Simulation summary

* single Al atom on freestanding 1T-PtS2 monolayer with one S vacancy in the top S layer, at the saddle point for penetration through the sheet: r²SCAN+rVV10 (remark: the spin state depends on the k-mesh) Hirshfeld magnetic moment of Al 0.12 μB, net spin magnetization 3 μB
* pair of bare Mo(110) and, as its reference, amorphous SiO2 with 4.1 OH/nm², initial uptake of MoOCl4 after the inhibitor pyridine (100 Pa; a full layer wherever it stays), at 10 Pa precursor: transition-state theory on rev-vdW-DF2//r²SCAN+rVV10 (no better than guessing on published processes) (remark: this method missed its lab check on sticking probabilities; first steps on ideal surfaces, not a film's selectivity; one patch of a glass that a learned potential made; the slab has a lower form; this approach missed its lab check on selectivity; uptake on Mo(110) may be too high) log10(R_Mo(110)/R_SiO2) for uptake at 250 °C 2.3, log10(R_Mo(110)/R_SiO2) for uptake at 400 °C 2.9
* gas-phase reaction Al(C2H5)2(EtCp) → Al(cyclo[C(CH2)CHCHCHCH])(C2H5)2 + CH3: CCSD(T)//PBE0-D3(BJ) (remark: not checked against measurements) reaction enthalpy at 298 K 316.0 kJ/mol
* gaseous Si(CH3)2(N(CH3)2)(OSiH2OSiH2OH): ωB97X-D3(BJ) electric dipole moment 3.46 D
* gaseous Ni(Me-amd)2, Me-amd: N,N'-dimethylacetamidinato: PBE0-D3(BJ) energy of the triplet relative to the singlet 21.7 kJ/mol
* Pd2Si [P-62m], free-standing 0.56 nm diameter [0001] nanowire, 6 atoms per repeat, as Pd4Si2: DFT (r2SCAN) bond deficit of the ideal cut normalised to the bulk bond count (r_cut = 3.06 Å) 47 %, proportion of under-coordinated atoms in the unrelaxed, as-cut geometry 100 %
* cubic scandium(III) oxide, tin on the scandium site (Sn_Sc), Wyckoff 8a site, 6-fold coordinated by O, mean neighbour distance 2.12 Å: r²SCAN with HSE06 band edges (remark: this method missed its lab check on levels) zero-phonon line energy E_ZPL for capture of a hole by the defect with charge -1 3.94 eV, structural relaxation energy after a defect of charge -1 captures a hole 1.30 eV, mean energy of the phonons coupled to hole capture by a centre of charge -1 54 meV, Huang–Rhys factor S (lower bound, hole capture, q = -1) 24.1, classical barrier for nonradiative hole capture in charge state -1 1.34 eV, full width at half maximum of the emission band at 300 K for hole capture at charge -1 0.71 eV
* polar Pca2₁ ZrO2 containing Mg on 3.12% of cation sites together with compensating O-site vacancies on 1.56% of O sites, (111)-oriented film at -3% epitaxial strain, biaxial, one Zr31MgO63 special quasirandom structure, uniform switching through the t-phase: r²SCAN+rVV10 (remark: not checked against measurements; the tetragonal structure is distorted; the reversed state isn't stable) barrier height to the tetragonal (t) phase 22.2 meV per formula unit
* cubic cobalt disilicide [Fm-3m], free-standing 0.71 nm thick (100) film, 5 atomic layers, Si-terminated on both sides, ordered H adlayer of 7.1 atoms/nm² on the top surface, T = 300 K, transport along [001]: RPBE on rescaled r²SCAN geometries (remark: not checked against measurements) G_ball/W (ΔE_F = -0.2 eV) 6.78 G₀/nm, G_ball/W (ΔE_F = -0.1 eV) 6.60 G₀/nm, G_ball/W (ΔE_F = +0.1 eV) 7.08 G₀/nm, G_ball/W (ΔE_F = +0.2 eV) 7.58 G₀/nm
* gas-phase negative ion formation via e⁻ + GeHF → GeH⁻ + F: r²SCAN-D4//ωB97X-D3(BJ) (remark: not checked against measurements) thermodynamic energy threshold E_thr at 0 K 3.93 eV
* α-quartz germanium oxide, copper at an interstitial site (Cu_i), under the most favourable growth conditions for the dopant, Δμ_Cu = 0 eV relative to the elemental phase: r²SCAN with HSE06 band edges (remark: a lower state may be missing; an unsure finite-size correction; not checked against measurements) E_f(q = +3, E_F = E_VBM) -3.83 eV, E_f(q = +2, E_F = E_VBM) -4.25 eV
* gaseous Al(OB(OSiH3)2)(CH3)2: ωB97X-D3(BJ) electric dipole moment 2.14 D
* RuO4/RuAl(100) (Al-terminated, Al precoverage 14.9 nm⁻²), supercell area of 1.07 nm²: rev-vdW-DF2 (remark: the surface itself rearranges; an adsorbed state may be short-lived; it may split as it lands; the layer is metastable) shortest adsorbate-to-substrate Ru–Al bond distance 2.28 Å, shortest adsorbate-to-substrate O–Al bond distance 1.79 Å, longest Ru-O bond length in the adsorbate 2.24 Å
* interstitial Cu in a-SiN:H with 20 at.% H, charge state +1, E_F at midgap, averaged over the lowest-energy site of each cell: DD-PBE0 on r²SCAN geometries (remark: not checked against measurements; the glass is a bond-switching model; the glass settled further in some cells; the guest binds to a flaw of the glass in some cells) E_sol (ref. free Cu atom) -1.99 eV
* undercoordinated Ge site (one dangling bond, three bonds to Ge) near the interface of a nitrided GeO2 film with its Ge(001) substrate, d_int = 0.9 Å (in Ge, from interface #2): hybrid DFT (HSE06) (remark: one site in one model; this method failed its lab check on Si and SiC) Fermi energy relative to the Ge VBM at which charge states 0 and -1 are equally stable 0.06 eV
* antipolar orthorhombic (Pbca) ZrO2 doped with 9.38 cat.% Ba, charge-compensated by oxygen vacancies on 4.69% of the O sites, zero pressure, one Zr29Ba3O61 SQS: DFT (r2SCAN) (remark: not checked against measurements) short lattice constant of the pseudocubic cell 5.086 Å, median of the three pseudocubic lattice parameters 5.211 Å, largest of the three pseudocubic cell lengths 5.308 Å
* O vacancy near the interface of nitrided SiO2 on Si(001), 1.1 Å into the Si from interface 1, total charge 0, reaction: Si-Si + H2 → Si-H + H-Si: r²SCAN + transition-state theory with a kT/h prefactor (remark: one path at one site in one model; not checked against measurements) log10 k_f (k_f in s⁻¹, ZPE-corrected) at 125 °C -8.8, log10 k_f (k_f in s⁻¹, ZPE-corrected) at 400 °C 0.3, log10 k_−1 (k_−1 in s⁻¹, reverse step, ZPE-corrected) at 125 °C -5.9, log10 k_−1 (k_−1 in s⁻¹, reverse step, ZPE-corrected) at 400 °C 2.0
* amorphous gallium-zinc oxide (1:5 Ga:Zn), O atom (of a hydroxyl; neighbours Zn at 2.05 Å (which has 4 O), Zn at 2.06 Å (3 O), Zn at 2.22 Å (4 O); H at 0.975 Å; 0.98 Å from the defect) at an O vacancy holding two H (charge +2; as one H on metal and a hydroxyl; the missing O was bonded to 4 Zn; nearest metals Zn at 2.1 Å, Zn at 2.2 Å, Zn at 2.3 Å, Zn at 2.8 Å and Zn at 3.7 Å): LAK ΔSCF on r²SCAN geometries (remark: a learned potential made the glass; without the cell's charged background, about 0.2 eV higher per unit of positive charge) O 1s core-level shift (CLS) from the mean O binding energy in the pristine film 1.72 eV
* oxidation in water of the germanium–hydrogen bond of GeH(GeH3)2-H, a cluster representing germanium, by H2O2, no further explicit waters, etchant at 1 mol/L, one-step oxidation: r²SCAN-D4/SMD//B3LYP-D4 (remark: this method missed its lab check; the change with temperature is unreliable; a closed shell was kept, though an open one is lower; B3LYP-D4 and ωB97M-V disagree, so the saddle may be misplaced; ωB97M-V's barriers for Ge and SiGe are far above those from measured etch rates) per-bond log10 TST rate (rate in s⁻¹) for 1 M etchant at T = 80 °C -0.7
* P adlayer on the Si-terminated Mo3Si(110) surface, supercell area of 1.35 nm²: rev-vdW-DF2 Φ at 0.7 adsorbates per nm² 4.84 eV, layer-averaged Bader charge of the adsorbates at a surface density of 0.7 nm⁻² -0.66 e, Φ at 3.0 adsorbates per nm² 5.17 eV, layer-averaged Bader charge of the adsorbates at a surface density of 3.0 nm⁻² -0.62 e, Φ at 5.9 adsorbates per nm² 5.10 eV, layer-averaged Bader charge of the adsorbates at a surface density of 5.9 nm⁻² -0.61 e
* amorphous InGaZnO_x (In/Ga/Zn molar ratio 4/1/1), O atom (neighbours Ga at 1.79 Å (which has 3 O), Zn at 1.90 Å (4 O), In at 2.08 Å (6 O); 3.0 Å from the defect) at an O vacancy (charge +1; the missing O was bonded to 1 In, 1 Ga and 2 Zn; nearest metals Ga at 1.8 Å, In at 2.3 Å, Zn at 2.3 Å, Zn at 2.5 Å and Zn at 3.4 Å): LAK on r²SCAN geometries (remark: not checked against measurements; a learned potential made the glass; it may ionize in a larger cell; this form is never the stable one in HSE06) contact hyperfine parameter for O-17 -52.5 MHz, smallest-magnitude principal value of the ¹⁷O hyperfine tensor -43.6 MHz, ¹⁷O HFC tensor principal value of intermediate magnitude -43.6 MHz, ¹⁷O hyperfine tensor eigenvalue of greatest magnitude -70.2 MHz
* H-atom loss on electron ionization of gaseous GaHF2 (products: GaF2⁺ + H + 2 e⁻): CCSD(T)//ωB97X-D3(BJ) (remark: not checked against measurements) thermodynamic energy threshold E_thr at 0 K 12.69 eV
* Al(111) at zero adsorbate coverage, etch step NF3(g) → F (on 1 Al) + NF2 (on 2 Al) (NF3 breaking its N-F bond), 1.10 nm² supercell: RPBE//r²SCAN+rVV10 (remark: not checked against measurements) intrinsic activation energy (relative to the adsorbed reactant) 0.09 eV, ΔE_TS (relative to the separated reactants) 0.14 eV, reverse activation energy 3.37 eV, overall barrier height, max(E_j − E_i) for state j after state i 0.14 eV
* dissociative electron attachment to gas-phase HfS2 yielding S⁻ and HfS: r²SCAN-D4//ωB97X-D3(BJ) (remark: not checked against measurements) thermodynamic energy threshold E_thr at 0 K 2.98 eV